Computed values

r2SCAN on r2SCAN+rVV10 geometries run on Ge(100)-(2×1):Cl with Cl–Ge–Ge–Cl dimers, surface Ge atom (bonded to 3 Ge, and to N of the adsorbate; 1.8 Å below the adsorbate-free surface's top heavy atom) beside reacted Hf(NMe2)4 (turned into C8H24ClHfN4 (with Cl from the slab, on Ge)), coverage 0.78 per nm² (remark: other products may be lower; less sure, as electrons probably drifted into a level that the hole pulls down) finished: atoms-in-molecules (AIM) charge on Ge with the core vacancy present and its charge counted = 0.30 e